Computed values

Calculations on the (110) face of As2SeS2 [P21/c] (top layer As, then Se) with r2SCAN+rVV10 yield a calculated surface electronic gap of 1.23 eV.